| Formula | Space group | System | Theory | Remark | Result |
|---|---|---|---|---|---|
| RuRhGa$_{2}$ | P4/mmm | Au substituting for Rh, sublattice concentration 1/8 | r²SCAN | - | density of states within about 0.4 eV of the Fermi energy 0.300 states/eV per atom |
| La$_{4}$N$_{2}$O$_{3}$ | C2/m | neutral O vacancy (6-fold site), supercell of 45 atoms | GGA-PBEsol | doubtful | net spin magnetic moment per cell 0.250 μ_B; largest on-site spin moment 0.009 μ_B |
| HgZnTe$_{2}$(110) surface | I$\bar{4}$2d | slab thickness = 11.1 Å | HSE12s | - | calculated energy band gap 1.8 eV |
| Mg3Ta6O11 | P-3m1 | Br substituting for O (next to 4 Ta), 1 in 22 | r²SCAN | - | length of lattice vector a 6.151 Å; lattice constant c 7.497 Å; ⟨d⟩ from the doped site to its 4 NNs 2.492 Å; ΔV/V (per-atom volumes) 3.066 % |
| K$_{2}$SrSnCl$_{6}$ | R3 | neutral antisite Sr on the K sublattice (site 1 of 2), 30 atoms per supercell, pure elements as reference | PET-OMat-S (machine-learned potential) | - | formation energy E$_{f}$ -0.4 eV |
| BaRhPtIn$_{2}$ | P4/nmm | - | GGA-PBEsol | - | atomic volume 23 Å³/atom |
| NaBa$_{4}$Ta$_{3}$O$_{12}$ | Im$\bar{3}$m | - | MACE-MPA-0 (machine-learned potential) | - | formation energy per atom -3.0 eV/atom |
| Sr3Zn2Sn2 | Immm | - | HSE | - | density of states within about 0.2 eV of the Fermi energy 0.339 states/eV per atom |
| Au$_{3}$In$_{4}$Sb$_{2}$ | P3m1 | Zn substituting for Au (next to 7 In and 1 Sb), sublattice concentration 1/12 | GGA-PBEsol | - | density of states within about 0.4 eV of the Fermi energy 0.358 states/eV per atom |
| iron(IV) chloride | Cmmm | neutral antisite Fe on the Cl sublattice (1-fold site), chlorine-rich, 30 atoms/cell | optB88-vdW | doubtful: it includes the strain energy of another functional's geometry | formation energy E$_{f}$ 4.1 eV |
| Sc$_{2}$Fe$_{3}$Al(10$\bar{1}$0) surface | P6$_{3}$/mmc | slab thickness = 8.6 Å | r²SCAN | - | density of states within about 0.2 eV of the Fermi energy 0.833 states/eV per atom; near-E$_{F}$ spin polarization -25.53 %; largest on-site spin moment 2.844 μ_B |
| SbAsSe$_{4}$ | Cm | - | PET-MAD-S 1.6+D3(BJ) (machine-learned potential) | - | formation energy per atom -0.2 eV/atom |
| PtNi$_{2}$Cu$_{3}$Al$_{6}$ | P4mm | Pd substituting for Ni (site 1 of 2), sublattice concentration 1/8 | r²SCAN | - | length of lattice vector a 2.938 Å; lattice constant c 17.91 Å; ⟨d⟩ from the doped site to its 14 NNs 2.713 Å; ΔV/V (per-atom volumes) 0.959 % |
| Ba$_{2}$GaAsP(100) surface | Pmmn | slab thickness = 6.4 Å | GGA-PBEsol | - | density of states within about 0.2 eV of the Fermi energy 0.369 states/eV per atom |
| Sc$_{3}$Cu(010) surface | Pnma | slab thickness = 8.7 Å | GGA-PBEsol | - | electron work function 3.2 eV |
| Mn$_{6}$BGe$_{2}$ | P$\bar{6}$2m | neutral Mn vacancy (13-fold site), 27 atoms per supercell, pure elements as reference | MACE-MPA-0 (machine-learned potential) | - | formation energy E$_{f}$ 0.9 eV |